Simulation summary

With r2SCAN, we obtain for the (111) facet of CaNiAs2 in Cmcm (spin polarization neglected) a surface formation energy of 0.7 J/m2.
Calculations on Hf3ZrSi2 in Fmm2 with r2SCAN yield a bulk modulus of 144 GPa.
Calculations on CaCoAlO4 in Pnma with r2SCAN yield a formation energy from the elements of -2.6 eV per atom.
With r2SCAN, we obtain for Cr2(CN2)3 (chromium carbodiimide) in R-3c a shear modulus of 48 GPa and a tensile modulus of 125 GPa.